Calculated properties

[r²SCAN] amorphous In-Ga-Zn oxide (In:Ga:Zn = 4:1:1), O atom (bonded to 3 In and 1 Ga; 2.87 Å from the defect) at an O vacancy with one H 4.1 Å away (charge -1; as H on metal; the missing O was bonded to 3 In and 1 Ga; the metals nearest to the vacant site are In at 1.6 Å, In at 1.7 Å, In at 2.5 Å, In at 3.3 Å and In at 3.4 Å) (remark: such values missed their lab check; a learned potential made the glass; it may ionize in a larger cell; metals trap two of the electrons, and in HSE06 such forms are almost never as stable as charge +1): oxygen-17 quadrupolar coupling C_Q = -1.92 MHz, η (EFG) = 0.73
[rev-vdW-DF2] solid In2(CH2SiMe3)4(dmae)2 (CH2SiMe3 has SMILES C[Si](C)(C)[CH2-]), molecular solid, C2/c, 2 f.u. per primitive cell: density ρ = 1.326 g/cm3, lattice parameter along the unique axis = 18.230 Å
[optB88-vdW on rev-vdW-DF2 geometries] uncovered β-Ga₂O₃ (010) surface, ordered monolayer of the thiol C18H38S (R-SH → RS* + H*, R = octadecyl, H* on a surface anion), 4.37 molecules/nm², 3 per cell (remark: this kind of calculation missed its lab check; such changes were mostly too negative): work function change upon coating (vacuum level shift, no band bending) = -1.60 eV
[RPBE] individual In atom on the (100) surface of Ir (remark: the same calculation in r2SCAN+rVV10 missed its lab check on barriers): Ed (hopping, easiest direction) = 0.395 eV
[r²SCAN] MoC in P6̄m2, manganese diffusion via vacancies, Mo sublattice, paired with V_Mo, rich limits at the elemental references or the onset of spontaneous vacancy formation, other compounds not considered (remark: this method missed its lab check; diffusion in real samples may be far faster): Q with thermal equilibrium vacancies (Mo-rich limit) = 8.66 eV, Q with thermal equilibrium vacancies (C-rich limit) = 8.23 eV
[ωB97X-D3(BJ)] addition channel of the gas-phase RuOF₄ + H₂S reaction leading to Ru(OH)(SH)F₄ (remark: spin-contaminated): entropy change of the reaction at 298 K and 1 bar = -102.9 J/(mol K), ΔZPE_rxn = 5.9 kJ/mol
[a collision-limit estimate on ωB97M-V//PBE0-D3(BJ)] gas-phase reaction HfCpMe3 → HfCpMe2 + Me (remark: not checked against measurements): upper-bound log10 k(p→∞) at 200 °C, with k in s⁻¹ = -18.5, upper-bound log10 k(p→∞) at 300 °C, with k in s⁻¹ = -12.2, upper-bound log10 k(p→∞) at 400 °C, with k in s⁻¹ = -7.7
[r2SCAN+rVV10] Hf₀.₅Zr₀.₅O₂ in the antipolar Pbca structure, dual-substituted on the cation sublattice with 9.38% Al and 9.38% V, fully relaxed Hf₁₃Zr₁₃Al₃V₃O₆₄ supercell, one special quasi-random structure: average QTAIM atomic charge of Al = 2.60 e, average QTAIM atomic charge of Hf = 2.72 e, average QTAIM atomic charge of Zr = 2.69 e, average QTAIM atomic charge of V = 2.33 e, average QTAIM atomic charge of O = -1.33 e
[rev-vdW-DF2] the reaction Ru(cymene)(chd)* → Ru(cyclo[C(CH(CH2)(CH3))CHCHC(CH3)CHCH])(chd)* + H* on Ru(10-15) precovered with 0.6 cymene per nm², 1.69 nm² cell, chd: 1,3-cyclohexadiene, cymene: p-cymene (remark: the search may have missed a lower arrangement of the layer): C-H separation at the saddle point for the dissociating bond = 1.55 Å, magnitude of the imaginary frequency at the transition state in the rigid-slab approximation = 915 cm⁻¹, net adsorbate charge at the transition state from Bader analysis = -1.03 e, ZPE(TS) − ZPE(reactant state) = -0.12 eV
[LDA] an NbOI2-type monolayer of NbOI2, at +4% strain along the metal-oxygen chain axis with the other axis held, uniform polarization reversal at fixed lattice (remark: not checked against measurements): uniform polarization reversal barrier = 76.51 meV per 8-atom cell
[HSE06 on r2SCAN geometries] a-InGaZnO (In:Ga:Zn = 3:1:2), In atom (with a share of the trapped electrons; neighbours O at 2.17, 2.26, 2.30 and 2.36 Å; nearest metal Zn at 2.75 Å; 2.96 Å from the defect) at interstitial H (charge -1; as a hydroxyl; nearest metals In at 2.5 Å, In at 2.6 Å, Zn at 2.6 Å, Zn at 2.7 Å and Zn at 2.7 Å) (remark: such values missed their lab check, which had only other elements; a learned potential made the glass; metals trap two of the electrons, and in HSE06 such forms are almost never as stable as charge +1; includes a lasting rearrangement of the glass): indium-115 quadrupolar coupling C_Q = -256 MHz, η (EFG) = 0.81
[r2SCAN+rVV10 with HSE06 band edges] Al₂SbAs in P4̄m2, interstitial gold (Auᵢ), ordered alloy, under the most favorable growth conditions for the defect, Δμ_Au = -0.42 eV relative to the elemental phase (remark: a lower state may be missing; the defect may not keep this charge in a larger cell; not checked against measurements): formation energy (charge +2, Fermi level at VBM) = 1.93 eV
[r²SCAN] Pd in Fm3̄m, phosphorus interstitial migration, highest saddle point along the three-dimensional migration path, P with 6 Pd in its first coordination shell (remark: run without spin, though r2SCAN would give the crystal moments): ħω of P (softer of two modes perpendicular to the path, fixed host) = 33 meV, upper local-mode energy ħω_⊥ of phosphorus transverse to the path (frozen host) = 75 meV
[HSE06] an O vacancy with added N near the interface of amorphous HfO2 on amorphous InGa3Zn2O8, 1.4 Å into the amorphous InGa3Zn2O8 from interface 1 (remark: one site in one model; one charge is only metastable; the glass itself may hold the carrier; includes a wider rearrangement of the stack; this method missed its lab check): Et − Ev (+1/0), a-InGa₃Zn₂O₈ = 3.43 eV
[ωB97M-V//ωB97X-D3(BJ)] gas-phase dissociation CoCp(CO)(py)⁻ → Co(CO)(py)⁻ + Cp, py: pyridine (remark: not checked against measurements; spin-contaminated; a ground state's spin is unsure): fragmentation energy at 0 K = 2.77 eV
[harmonic transition-state theory on rev-vdW-DF2] the reaction Si3H8* → SiH3SiH2* + SiH3* on Si-terminated Mo3Si(110) precovered with 3.0 CO per nm², 1.35 nm² cell (remark: this method missed its lab check on clean surfaces' barriers; an adsorbate has partly split): log10 kb (s⁻¹ per site, unit coverages) at 300 °C = 0.3